{"compound": "Cs2Na2TeS", "space_group": "P4mm", "system": "neutral Cs-site vacancy (V(Cs)) (14-fold site), 24-site supercell", "method": "LAK", "total spin magnetic moment of the cell [μ_B]": 1, "maximum site-projected spin moment [μ_B]": 0.117}
{"compound": "AgCdIn", "space_group": "Fmmm", "method": "LDA", "E_f [eV atom⁻¹]": -0.03}
{"compound": "Y4InN5", "space_group": "Immm", "system": "(010) surface, 9.7 Å film", "method": "PBE", "EA [eV]": 2.66}
{"compound": "alpha-quartz SiO2", "system": "(0001) slab, d_slab = 9.1 Å", "method": "HSE06+D3(BJ)", "EA [eV]": 4.12, "experiment": "SiO2 (amorphous): electron affinity = 0.9 eV (300 K, approximate)"}
{"compound": "ordered GeS1.25Se0.75", "space_group": "Cm", "method": "SevenNet-l3i5 (machine-learned potential)", "E_f [eV atom⁻¹]": -0.16}
{"compound": "beta-PtI2", "space_group": "P2_1/c", "system": "(110) slab, d_slab = 10.3 Å", "method": "r²SCAN", "EA [eV]": 4.78}
{"compound": "CuPt-type GaAs0.5Sb0.5", "system": "(11-20) slab, d_slab = 8.5 Å", "method": "LDA", "EA [eV]": 4.09}
{"compound": "RuPt", "space_group": "P4/mmm", "system": "biaxially strained by -1.6% in the (001) plane", "method": "LDA (VWN)", "DOS near E_F (about ±0.4 eV) [states/eV per atom]": 1.269}
{"compound": "In3AlGaAs5", "space_group": "Cm", "system": "(010) slab, d_slab = 6.3 Å", "method": "PBE0@PBE", "ionization potential (IP) [eV]": 5.71}
{"compound": "B11 TiAu", "space_group": "P4/nmm", "system": "neutral B interstitial, 32-atom cell, Au-rich", "method": "PBE", "formation energy E_f [eV]": 1.18}
{"compound": "Y4P2Se3", "space_group": "P-43m", "method": "PBE", "VRH Poisson's ratio": 0.424, "polycrystalline longitudinal elastic wave velocity v_l [km/s]": 3.644, "isotropic aggregate V_S [km/s]": 1.322, "elastic-constant Debye temperature T_D [K]": 140.6}
{"compound": "CdS", "space_group": "P6_3/mmc", "method": "HSE06@PBE", "calculated band gap [eV]": 1.50, "experiment": "CdS (greenockite, P63mc): band gap = 2.4 eV"}
{"compound": "HfZrSi2O8", "space_group": "I-4m2", "system": "B substituting for Si (site 1 of 2), 1 in 6", "method": "PBE", "total spin magnetic moment of the cell [μ_B]": 1, "maximum site-projected spin moment [μ_B]": 0.238}
{"compound": "KLaHf2O6", "space_group": "Imm2", "system": "(100) surface, 11.7 Å film", "method": "HSEsol", "ionization potential (IP) [eV]": 6.95}
{"compound": "ZnAl2Se4", "space_group": "I-4", "system": "neutral Zn vacancy, 35-atom cell, from the pure elements", "method": "PBEsol", "remark": "doubtful: it includes the strain energy of another functional's geometry", "formation energy E_f [eV]": 3.25}
{"compound": "Ag2AlInO4", "space_group": "P-31m", "method": "PBEsol", "remark": "doubtful", "hole effective mass (harmonic mean over directions) [m_e]": 2.483}